Simulation summary

hybrid DFT (HSE06) predicts that SnHfO4 (Pnc2, orthorhombic) (remark: doubtful) has a harmonic mean of the directional hole effective masses of 2.189 m0. PET-MAD-S 1.6 (machine-learned potential) predicts that Cu2LiKBr4(001) surface (I222, orthorhombic) (film thickness 12.5 Å) has a γ_surf of 0.1 J/m2.